Calculated properties

crystal & case & theory & remark & log10 of the uptake rate on Ru(0001) over that on HfO2 (150 °C) \\
\hline
bare Ru(0001) versus amorphous HfO2 with 6.7 OH per nm² & initial uptake of tetrakis(dimethylamido)hafnium after the inhibitor 1,2,4-triazole (100 Pa; a full layer wherever it stays), precursor at 10 Pa & transition-state theory on optB88-vdW//r²SCAN+rVV10 (no better than guessing on published processes) & r2SCAN+rVV10 missed its lab check on sticking probabilities; first steps on ideal surfaces, not a film's selectivity; one patch of a glass that a learned potential made; this approach missed its lab check on selectivity; uptake on Ru(0001) may be too high & -4.6 \\